According to HSE06 on r2SCAN geometries, an O atom (bonded to 2 In and 2 Zn; 2.85 Å from the defect) at an O vacancy (charge +2; the missing O was bonded to 1 In and 3 Zn; nearest metals Zn at 2.2 Å, Zn at 2.2 Å, Zn at 2.3 Å, In at 2.4 Å and Zn at 3.0 Å) in amorphous In-Ga-Zn oxide (In:Ga:Zn = 1:3:6) (remark: such values missed their lab check; a learned potential made the glass; includes a lasting rearrangement of the glass) has a nuclear quadrupole coupling constant C_Q of ¹⁷O of -2.40 MHz.
At the PBEsol on HSE06 geometries level, C on O's site next to La on Hf's site in monoclinic HfO2 (P21/c) (charge -2, spin 1/2, on the O site with 4 Hf at a mean 2.20 Å, about C1 symmetry) shows a total spin population on the C atoms of 0.65 electrons, a total spin population on the Hf atoms of 0.07 electrons, a total spin population on the La atoms of 0.09 electrons and a total spin population on the O atoms of 0.19 electrons.
According to r²SCAN, Ru at the coincidence interface of W(001) with TiN(001) (most stable site, one solute atom per 0.80 nm², matched at 8:9 surface cells, rotated by 45°, TiN strained by -0.2% and -0.2%) (remark: an idealized interface, with no sites tried inside the TiN) has a distance between the ruthenium solute and its closest nitrogen neighbor of 2.48 angstrom, a distance between the ruthenium solute and its closest titanium neighbor of 2.50 angstrom, a distance between the ruthenium solute and its closest tungsten neighbor of 2.54 angstrom, a Bader charge of the Ru solute of -0.73 e and a V_Vor(Ru solute) of 15.9 Å³.
According to ωB97X-D3(BJ), the pre-reaction complex of the gas-phase protolysis PtF6 + HN(CH3)2 → Pt(N(CH3)2)F5 + HF (spin triplet) has a scissile Pt–F bond distance of 1.97 angstrom, a Mayer bond order of the Pt–F bond broken in the reaction of 0.55, a scissile H–N bond distance of 1.06 angstrom, a Mayer bond order of the H–N bond broken in the reaction of 0.83, a Pt–N separation for the bond created by the reaction of 3.51 angstrom and a MBO of the Pt–N bond that forms in the reaction of 0.00.
At the r²SCAN level, an O atom (bonded to 4 In at 2.09 to 2.39 Å) in In2O3 (amorphous) (pristine structure from quench run 5) (remark: such values missed their lab check; a learned potential made the glass) shows a nuclear quadrupole coupling constant C_Q of ¹⁷O of 3.71 MHz and an EFG asymmetry parameter η of 0.22.
At the r2SCAN+rVV10 level, the reaction Si-O + HBr → Si-Br + H-O of one molecule with one Si-O bond in amorphous Si-O-C network in which 9% of the atoms are C and none are H (model stoichiometry Si42C10O64) (minimum over the sampled bonds of this type) (remark: this method missed its lab check on reaction energies; the glass is a bond-switching model) shows an energy of reaction from the separated gas molecule and glass, negative when energetically favored of -1.04 eV.
At the PBEsol on HSE06 geometries level, a complex of zirconium incorporated on the aluminum sublattice and fluorine incorporated on the oxygen sublattice (ZrAl–FO) in corundum (aluminum oxide) (charge -1, spin 1/2, about C1 symmetry, nucleus: Zr with 5 O at 2.06 to 2.37 Å and 1 F at 2.11 Å, part of the defect and with the most spin) shows an atomic spin population (Voronoi partitioning) of 0.543 electrons.
According to RPBE at r2SCAN's lattice, a complex of antisite phosphorus on the indium sublattice and magnesium incorporated on the indium sublattice (PIn–MgIn) in ZB indium phosphide (charge +1, Cs symmetry, local vibrational mode: the 3rd highest of 12 found about its light atoms) (remark: further local modes may be missing) has a harmonic wavenumber for a supercell of 64 lattice sites with single-k-point sampling of 380 cm^-1.
According to HSE06 on r2SCAN geometries, an O atom (bonded to 3 Ga; 2.74 Å from the defect) at an O vacancy (charge +2; the missing O was bonded to 3 Ga; nearest metals Ga at 1.8 Å, Ga at 2.5 Å, Ga at 2.5 Å, Ga at 2.5 Å and Ga at 3.1 Å) in Ga2O3 (amorphous) (remark: such values missed their lab check; a learned potential made the glass; includes a lasting rearrangement of the glass) has a nuclear quadrupole coupling constant C_Q of ¹⁷O of 6.17 MHz.
According to optB88-vdW//rev-vdW-DF2, Si2H6* dissociation into SiH3SiH2* and H* on Si-terminated NbSi2(10-12) with 16.3 preadsorbed F atoms per nm² (lateral cell area: 1.53 nm²) (remark: the same calculation in rev-vdW-DF2 missed its lab check on clean surfaces' barriers; the layer has a lower arrangement that the search missed; the surface itself rearranges; the layer rearranges into a higher form than its reference, and a lower one may exist; may include a further rebuilding of the surface; it binds differently on the clean surface) has a coverage-induced shift of the transition-state energy from its clean-surface value, both relative to the gas phase of 2.07 eV.
At the ωB97M-V/SMD//B3LYP-D4 level, the SiGe model cluster SiH2(GeH3)-GeH3 at the second transition state of its silicon–germanium bond scission by HF in aqueous medium (2 further explicit waters, etchant at 1 mol/L, associative path; at this point: Si-Ge breaks and H transfer) shows a WBI(Si–Ge_leaving) of 0.49, an IAO atomic charge at the Si centre of 0.76 e and an intrinsic atomic orbital (IAO) charge of the departing germanium of -0.20 e.
According to r²SCAN, a complex of boron on a lattice site and gold on a lattice site (BSi–AuSi) in diamond cubic silicon (Fd-3m) (total spin moment of 1 μB in the +1 charge state and 2 μB in the 0 charge state) (remark: the spin is unsure; other motions may carry the capture; the carrier changes its orbital on the way; such barriers missed their lab check, and real ones can be far lower) has a nonradiative hole capture barrier in the Marcus approximation, charge state 0 before capture of 0.08 eV.
According to binary-encounter-Bethe (BEB) theory on G0W0 levels//ωB97X-D3(BJ), gaseous MoCl5(AsH3) (name: (arsine)pentachloromolybdenum) (remark: not checked against measurements) has a total electron-impact ionization cross section at the peak of 28.1 Å² and an electron energy at which the ionization cross section peaks of 66 eV.
At the r2SCAN-D4/SMD//B3LYP-D4 level, the aqueous oxidation of the Si-Ge bond of Si(OH)3-Ge(SiH3)3 (a cluster model of SiGe) by peracetic acid (3 further explicit waters, etchant at 1 mol/L, multistep oxidation) (remark: this method missed its lab check; ωB97M-V's barriers for Ge and SiGe are far above those from measured etch rates) shows an activation free energy at 25 °C (largest rise from the reactants or any earlier minimum) of 59.2 kJ/mol and a log10 of the reaction rate per bond in 1/s from the Eyring equation at 25 °C with 1 M etchant of 2.4.
At the HSE06 on r2SCAN geometries level, a Zn atom (bonded to 4 O; 3.45 Å from the defect) at an O vacancy (charge 0; the missing O was bonded to 2 In and 1 Ga; nearest metals In at 1.3 Å, In at 1.8 Å, Ga at 2.9 Å, Zn at 3.3 Å and Zn at 3.5 Å) in amorphous In-Ga-Zn oxide (In:Ga:Zn = 1:3:2) (remark: such values missed their lab check; a learned potential made the glass) shows a ⁶⁷Zn quadrupole coupling C_Q (eQV_zz/h) of 23.6 MHz.
According to HSE, Fe on Ge's site in diamond-cubic Ge (Fd-3m) (at the measured lattice, charge -2, spin 2, about D2d symmetry, nucleus: Ge with 4 Ge at 2.43 to 2.45 Å, 6.17 Å from the atom with the most spin, mean of 4 alike) (remark: the isotropic part lacks core polarization) has a smallest-magnitude principal value of the ⁷³Ge hyperfine tensor of -1.58 MHz, a germanium-73 hyperfine tensor eigenvalue with the middle absolute value of -1.60 MHz and a germanium-73 hyperfine interaction along the principal axis of strongest coupling of -1.82 MHz.
At the rev-vdW-DF2 level, CCHCCCHCHCC* → CHCCCHCHCC* + C* on Rh(100) (remark: not checked against measurements) shows a ΔE of reaction with adsorbates at infinite separation of -0.58 eV.
At the LAK ΔSCF on r2SCAN geometries level, an In atom (neighbours O at 2.12, 2.17, 2.18, 2.22 and 2.38 Å; H at 1.95 Å; nearest metal In at 3.06 Å; 1.92 Å from the defect) at an O vacancy holding one H (charge +1; as H on metal; the missing O was bonded to 3 In; nearest metals In at 1.9 Å, In at 2.0 Å, In at 2.1 Å, In at 3.6 Å and In at 3.7 Å) in amorphous In-Zn-O with In:Zn = 5:1 (remark: not checked against measurements; a learned potential made the glass; without the cell's charged background, about 0.2 eV higher per unit of positive charge) shows a ΔBE(In 3d) relative to the In mean in the defect-free film of 0.42 eV.
At the CCSD(T)//ωB97X-D3(BJ) level, the gas-phase dissociative electron attachment e⁻ + InMe2Ph → InMePh + CH3⁻ (remark: not checked against measurements) shows a thermochemical threshold E_th(0 K) of 2.70 eV.
At the r2SCAN+rVV10 level, the removal of one surface atom as CoBr3(g) on clean CoSi2(111) (Si-Co-Si trilayer at the surface) after uptake of 8.2 Br/nm² (A = 1.10 nm² per surface cell) (remark: not checked against measurements; an upper bound) shows an E_rem, lowest value among the sites found, any ligands sourced from the surface of 6.59 eV.
At the rev-vdW-DF2 level, SiH3SiHSiH3 on Ni-terminated δ-Ni2Si(100) (b < a < c setting) with 13.4 Si nm⁻² preadsorbed (lateral cell area: 1.05 nm²) (remark: this method missed its lab check on clean surfaces; the surface itself rearranges; a bond is so stretched that an adsorbate may be little more than its pieces; an adsorbed state may be short-lived; the clean surface was searched harder than the layer) shows a shift in adsorption energy vs. the clean surface (positive if weaker) of 2.64 eV.
According to optB88-vdW on rev-vdW-DF2 geometries, an ordered monolayer of the thiol C4H10S (R-SH → RS* + ½ H2, R = butyl) on adsorbate-free NiAl(110) (1-molecule cell, 4.33 molecules/nm²) (remark: not checked against measurements; noisy by about 0.05 eV) has a Φ_bare of 4.91 eV.
According to RPBE//r2SCAN+rVV10, the etch reaction HfF4(s) + 2 THF(g) → HfF4(THF)2(g) of HfF4 (bulk) (C2/c) (remark: only r2SCAN+rVV10 has a lab check's verdict) has a ΔE_overall per atom removed of -0.34 eV.
At the HSE06 on r2SCAN geometries level, an O atom (bonded to 4 In at 2.16 to 2.58 Å) in amorphous In-Ga-Zn oxide (In:Ga:Zn = 10:1:1) (defect-free, quenched sample 6) (remark: such values missed their lab check; a learned potential made the glass) shows a nuclear quadrupole coupling constant C_Q of ¹⁷O of 3.67 MHz.
At the ωB97M-V/C-PCM//B3LYP-D4 level, cleavage of the Si-N bond of SiF2-NH in ring SiF2NH(SiH2NH), a cluster model of silicon nitride, by HF plus H3O⁺ in water (reactants plus 3 explicit H2O, preformed etchant complex conc. 1 M, associative mechanism) (remark: this method missed its lab check; rough, as its top isn't a saddle; ωB97M-V's Si-N barriers are far below those from measured etch rates) shows an activation free energy at 25 °C (largest rise from the reactants or any earlier minimum) of 23.9 kJ/mol and a decadic logarithm of the Eyring–Polanyi rate per bond in s⁻¹ at 25 °C with the pre-formed etchant complex at 1 mol dm⁻³ of 8.6.
According to HSE06-D3(BJ)//r2SCAN+rVV10 with a CCSD(T) cluster correction, the etch step (*O)3SiF + H2O(g) → (*O)2SiF(OH) + *OH (H2O breaking the Si-O back bond; biaxially strained by -4%) on α-cristobalite SiO2(101) with 4.9 single silanols per nm² (1.50 nm² cell) (remark: not checked against measurements) has an energy change on adsorption of the intact reactant (negative if bound) of -0.65 eV and an E_rxn (product minus isolated reactants) of -0.19 eV.
At the DLPNO-CCSD(T)/CBS//B3LYP-D4 plus ωB97M-V/SMD solvation level, the aqueous cleavage of the Si-H bond of SiH(SiH3)2-H (a cluster model of silicon) by HF (2 further explicit waters, etchant at 1 mol/L, an alternative to the lowest path found, direct path with no adduct) (remark: this method missed its lab check) shows an activation free energy at 25 °C (largest rise from the reactants or any earlier minimum) of 142.2 kJ/mol.
At the r2SCAN+rVV10//rev-vdW-DF2 level, the step CH3CH2I* → CH2CH2I* + H* on DMBD-precovered Ru(0001) (1.3 DMBD/nm²) (1.59 nm² cell, dmbd: 2,3-dimethylbutadiene) (remark: the same calculation in rev-vdW-DF2 missed its lab check on clean surfaces' barriers; a reactant or product has no intact minimum; the clean surface's cell may differ in width; the clean surface's value is doubtful; further bonds break past the saddle) shows a coverage-induced shift of the transition-state energy from its clean-surface value, both relative to the gas phase of 0.23 eV.
According to r²SCAN, an O atom (bonded to 2 Ga and 1 Zn at 1.84 to 2.00 Å) in amorphous Ga-Zn-O with Ga:Zn = 2:1 (pristine structure from quench run 5) (remark: such values missed their lab check; a learned potential made the glass) has a nuclear quadrupole coupling constant C_Q of ¹⁷O of 5.27 MHz and an EFG asymmetry parameter η of 0.67.
At the r2SCAN+rVV10 level, a Si atom (in a molecule with no bond to the surface; bonded to N and 3 C; one of 2 alike) of intact adsorbed SiMe3(NHSiMe3) on amorphous Si3N4 bearing 4.3 NH2 groups and 4.3 NH groups per square nanometer (adsorbate coverage of 0.86 per nm²) (remark: one small patch, and a learned potential made the glass; the surface is metastable, as it has a lower form) shows a bonded Si–N distance of 1.74 angstrom, a minimum bond distance r_min(Si–C) of 1.86 angstrom, a maximum Si–C bond length of 1.88 angstrom and a vertical position with respect to the top non-H surface atom prior to adsorption of 1.5 angstrom.
According to r2SCAN+rVV10, a ferroelectric o-phase (Pca21) Hf0.5Zr0.5O2 (001) layer between two grounded Ti-terminated TiN (111) contacts (8 cation planes thick, ordered alloy, rock-salt TiN strained to the film, abrupt single-domain model, polarization relative to cubic fluorite, Mo in place of the metal of the electrode's first plane at the top interface, polarized away from the top interface) (remark: not checked against measurements; the film became distorted at an interface) has a zero-field out-of-plane polarisation of the structure at the film centre, referenced to the cubic fluorite phase of 44.6 μC/cm2, a D-field in the middle of the film of 42.0 μC/cm2, a relative change in out-of-plane lattice spacing from bulk to film center at the same in-plane lattice of 0.3 % and a mean cation–anion relative polar displacement along the plane normal in the bulk of 0.29 angstrom.
At the HSE06 on r2SCAN+rVV10 geometries level, HfO2 in the orthorhombic Pbcn structure with 3.12% Ca and 3.12% W substitution on the cation sublattice (unstressed, disorder represented by a single Hf30CaWO64 quasirandom cell) (remark: not checked against measurements) shows an energy of the highest filled state with respect to the polar Pca2_1 phase's, with the anions as the alignment reference of -0.36 eV and a CBO with respect to the polar Pca21 phase, aligned at the anions of 0.29 eV.